DFT results

Task: estimate the DFT-r2SCAN result for CeTcH$_{4}$ (Ama2).
Answer: electron band mass 0.76 m_e